Calculated properties

Crystal & Space group & Case & Theory & Remark & Surface energy [J/m²] & measured \\
\hline
(01$\bar{1}$5) rhombohedral calcium selenide surface & R$\bar{3}$m & - & r²SCAN & - & 0.63 & - \\
(001) triclinic sodium dichromate surface & P$\bar{1}$ & nonmagnetic calculation & r²SCAN & - & 0.17 & - \\
W3TeSe5 & Cm & (010) surface & r2SCAN+rVV10 & - & 1.30 & - \\
Tl2WO4 & P212121 & (201) surface & r2SCAN+rVV10 & perhaps lowered by a distortion & 0.35 & - \\
Ba3Sc2Te2O12 & P-4m2 & (210) surface & r²SCAN & may be polar & 1.32 & - \\
(310) tetragonal Zr$_4$NiGe surface & I422 & nonmagnetic calculation & GGA-PBEsol & - & 2.04 & - \\
(201) tetragonal strontium metatantalate surface & I4/mmm & - & r²SCAN & - & 1.59 & - \\
(01$\bar{1}$3) trigonal Al$_2$Cr$_4$O$_9$ surface & P$\bar{3}$c1 & - & r²SCAN & - & 2.01 & - \\
(01$\bar{1}$2) rhombohedral LiTaWO$_6$ surface & R3 & - & r²SCAN & - & 1.09 & - \\
fcc Fe & Fm-3m & (311) surface & r²SCAN & - & 2.33 & Fe (γ, Fm-3m): mean surface energy 2.15 J/m² (high temperature, printed temperature unit doubtful) \\
(11$\bar{2}$0) rhombohedral Ba$_2$PbZrO$_6$ surface & R$\bar{3}$ & - & r²SCAN & - & 1.13 & - \\
(10$\bar{1}$4) rhombohedral Li$_4$MgO$_3$ surface & R$\bar{3}$m & - & r²SCAN & - & 0.78 & - \\
(10$\bar{1}$3) trigonal Ti$_3$C surface & P$\bar{3}$m1 & - & r²SCAN & - & 2.14 & - \\
(11$\bar{2}$6) rhombohedral La$_2$(O$_2$)$_3$ surface & R$\bar{3}$c & - & r²SCAN & perhaps lowered by a distortion & 0.77 & - \\
In3GaSe3 & Pnnm & (311) surface & r2SCAN+rVV10 & perhaps lowered by a distortion & 0.50 & - \\
(111) tetragonal Re$_5$B$_2$P surface & I4/mcm & - & r²SCAN & - & 2.40 & - \\
K2MoTe2 & Cmce & (001) surface & r²SCAN & - & 0.11 & - \\
(001) tetragonal LaCoSi surface & P4/nmm & - & r²SCAN & - & 0.37 & - \\
Na4Fe5O10 & P-1 & (001) surface & r2SCAN+U+rVV10 & - & 0.78 & - \\
(110) orthorhombic HgZn$_2$Be$_3$Te$_6$ surface & Pmc2$_1$ & - & r²SCAN & - & 0.25 & - \\
(105) orthorhombic ScTi$_2$N$_2$ surface & Immm & - & r²SCAN & - & 1.85 & - \\
(12$\bar{3}$0) hexagonal NaMo$_3$Se$_3$ surface & P6$_3$/m & - & r2SCAN+rVV10 & perhaps lowered by a distortion & 0.36 & - \\
(11$\bar{2}$8) hexagonal magnesium selenide surface & P6$_3$/mmc & - & r²SCAN & - & 0.60 & - \\
(01$\bar{1}$1) trigonal strontium digermanide surface & P$\bar{3}$m1 & - & r²SCAN & - & 0.60 & - \\